First-principles data

## AlN (aluminum nitride), substitutional antimony on the nitrogen site (Sb<sub>N</sub>), charge +2, spin 1, about Cs symmetry, nucleus: Al with 4 N at 1.84 to 1.95 Å and 1 Al at 2.58 Å, 4.68 Å from the atom with the most spin, mean of 2 alike
PBEsol on HSE06 geometries results
remark: the sign means little, as η is near 1
²⁷Al nuclear quadrupole coupling constant (NQCC): -8.43 MHz

## alpha-alumina (No. 167), molybdenum interstitial (Mo<sub>i</sub>), charge +1, spin 1/2, about Ci symmetry, nucleus: Al with 6 O at 1.84 to 1.97 Å, 3.69 Å from the atom with the most spin, mean of 2 alike
r²SCAN on HSE06 geometries results
²⁷Al nuclear quadrupole coupling constant (NQCC): -2.80 MHz
net unpaired spin inside the atomic Voronoi polyhedron: 0.002 electrons